isolated Mo(ads) at step B (triangular microfacet) of Rh(111) | r²SCAN+rVV10 (remark: this method missed its lab check on barriers; the adatom is metastable, as it's lower once it enters or rearranges the surface; the slab's magnetism may be an artefact) | activation energy for adatom hopping on the upper terrace: 0.443 eV | ledge diffusion barrier, hopping at the foot of the step: 0.529 eV | interlayer hopping barrier Ea, upper step edge → lower terrace: 0.540 eV | Schwoebel barrier for hopping over the step edge (descent saddle less terrace saddle): 0.639 eV | step-descent barrier by exchange, from the upper step edge: 0.056 eV | saddle-point energy for step descent by exchange relative to the terrace-diffusion saddle point: 0.154 eV
the gas-phase dissociative electron attachment e⁻ + Ru(MeCp)(NH2) → Ru(MeCp)⁻ + NH2 | r²SCAN-D4//ωB97X-D3(BJ) (remark: not checked against measurements; a ground state's spin is unsure) | thermochemical threshold Eth(0 K): 3.37 eV
a free-standing (0001) film of 5 cation layers cut from wurtzite (P63mc) ZnO, bare, faces named by its polarization as cut | r²SCAN+rVV10 (remark: not checked against measurements; the film left that phase as it relaxed, and what it became depends on the search) | layer-averaged cation Bader charge (cation layer 1, numbered from the positive face of the polarisation): 1.27 e | layer-averaged cation Bader charge (cation layer 2, numbered from the positive face of the polarisation): 1.28 e | layer-averaged cation Bader charge (cation layer 3, numbered from the positive face of the polarisation): 1.28 e | layer-averaged cation Bader charge (cation layer 4, numbered from the positive face of the polarisation): 1.28 e | layer-averaged cation Bader charge (cation layer 5, numbered from the positive face of the polarisation): 1.27 e
reaction Ru(CH3C(O)CHC(CH2)O)(acac)(CO)2* → Ru(acac)(CO)2* + CH3C(O)CHC(CH2)O* on Ru(0001) precovered with 15.7 Si per nm², 1.59 nm² cell, acac: acetylacetonate | harmonic transition-state theory on r²SCAN+rVV10//rev-vdW-DF2 (remark: the same calculation in rev-vdW-DF2 missed its lab check on clean surfaces' barriers; the search may have missed a lower arrangement of the layer; the barrier may be far too high, as the top wasn't joined to the reactant; no saddle, as the path falls straight to the products; further bonds break past the saddle) | log10 of the reverse rate coefficient in s⁻¹ per surface site at 300 °C, for unit coverages of the reacting species: -10.2